{"formula": "TaCu₂RbS₄", "sg": "Ama2", "xc": "AMSET without the carriers' screening of phonons (r²SCAN's bands fitted to HSE06's, with spin-orbit coupling)", "AMSET-calculated electron mobility μe at 600 K [cm²/Vs]": 1, "(S²σ)_max (n-type, T = 600 K, AMSET) [μW/(cm K²)]": 2.2, "Seebeck coefficient calculated with AMSET at 600 K and an electron concentration of 10¹⁹ cm⁻³ [μV/K]": -549, "zT_max (n-type, 600 K, assumed κ_lat)": 0.12, "electron mobility μe at 600 K along the second-highest-mobility axis (AMSET) [cm²/Vs]": 1, "intrinsic electron–polar-phonon scattering rate at 600 K [per ps]": 789.6}
{"formula": "BaLaSmCuO5", "sg": "Cmmm", "xc": "HSE06", "remark": "4f levels left out", "computed bandgap [eV]": 3.4}
{"formula": "anti-post-perovskite V₃PN", "xc": "phonons alone in r²SCAN, at 300 K", "electron λ_mfp (300 K, r2SCAN, any SOC correction applied) [nm]": 2.0, "ρph(300 K) from r2SCAN with any SOC correction [uOhm cm]": 66.06}
{"formula": "Fe₄O₅", "sg": "Cmcm", "xc": "r²SCAN+U", "formation enthalpy [eV/atom]": -1.5}